Li2V2SeS5 in P1; HSE06; nearest-neighbor distance averaged over S atoms 2.140 Å
FeC2N2SeS in Cm, no. 8; r2SCAN+rVV10 (remark: not the ground state); nearest-neighbor distance averaged over S atoms 1.643 Å; nearest-neighbor distance averaged over Se atoms 1.791 Å
Pb2Se3S in Fmm2; r2SCAN; nearest-neighbor distance averaged over S atoms 2.242 Å
LaGaOSeS in P21/m; r2SCAN; nearest-neighbor distance averaged over S atoms 2.233 Å; nearest-neighbor distance averaged over Se atoms 2.361 Å
CsAlC2S5O in P1, no. 1; HSE06; nearest-neighbor distance averaged over S atoms 1.716 Å
AgNCS in P21/m, no. 11; rVV10; nearest-neighbor distance averaged over S atoms 1.655 Å
NaTlSeS2 in Cc, no. 9; PBEsol; nearest-neighbor distance averaged over S atoms 2.089 Å; nearest-neighbor distance averaged over Se atoms 2.286 Å
PbSeS in Pmn21; HSE06; nearest-neighbor distance averaged over S atoms 2.218 Å